Computed values

| Compound | Space group | Case | Method | Remark | Energy of substitution [eV] |
|---|---|---|---|---|---|
| CdHg₂S₂Se | Cmc2₁, no. 36 | S-site Te (Te_S), 1/12 substitution | r²SCAN-L | doubtful: it includes the strain energy of another functional's geometry | 0.35 |
| La₂Rh₃AuSb₄ | C222, no. 21 | La-site Ca (Ca_La), 1/6 substitution | HSE06 | - | 1.41 |
| Cd₃SnSe₄ | I-42m, no. 121 | Sn-site In (In_Sn), 1/4 substitution | LDA | doubtful: it includes the strain energy of another functional's geometry | -0.39 |
| Ag₂Ga₂S₃Te | C2, no. 5 | Ga-site Sn (Sn_Ga), 1/8 substitution | PBEsol | - | 1.35 |
| Y₂Sn₃Sb | I4₁/amd, no. 141 | Sn-site In (In_Sn) (12-fold site), 1/12 substitution | PBEsol | - | 0.46 |
| HfMn | Fd-3m, no. 227 | Hf-site Ta (Ta_Hf), 1/12 substitution | PBEsol | - | 0.20 |
| P₂S₃ | Pmn2₁, no. 31 | P-site As (As_P), 1/16 substitution | r²SCAN+D3(BJ) | doubtful: the cell isn't fully relaxed | 0.05 |
| delafossite LaCuO₂ | R-3m, no. 166 | Cu-site Ge (Ge_Cu), 1/8 substitution | GAM | doubtful: it includes the strain energy of another functional's geometry | 0.70 |
| V₃S₄ | P6₃/m, no. 176 | vanadium-site Sn (Sn_V), 1/12 substitution | rMS-RPBEl | doubtful: it includes the strain energy of another functional's geometry | 3.73 |
| TaPd2 | Immm | Bi substituting for Ta, 1 in 9 | r²SCAN+SOC | doubtful: it includes the strain energy of another functional's geometry | 1.98 |
| Hf₄Co₇Ge₆ | Im-3m, no. 229 | Hf-site La (La_Hf), 1/8 substitution | MS0 | doubtful: it includes the strain energy of another functional's geometry | 1.50 |
| beta-MoGe2 | I4/mmm | Nb substituting for Mo, 1 in 9 | HSE06 | - | -0.29 |
| L10 NiPt | P4/mmm | Mo substituting for Ni, 1 in 16 | PBEsol | - | -0.93 |
| wolframite-type ScTaO4 | P2/c | Re substituting for Ta, 1 in 4 | HSE06 | doubtful | 5.90 |
| Pb₂SeTe | R3m, no. 160 | Se-site As (As_Se), 1/7 substitution | SCAN | doubtful: it includes the strain energy of another functional's geometry | 1.69 |
| MgLa3AlS7 | P63 | P substituting for S (site 3 of 3), 1 in 14 | PET-OMat-S (machine-learned potential) | - | 2.73 |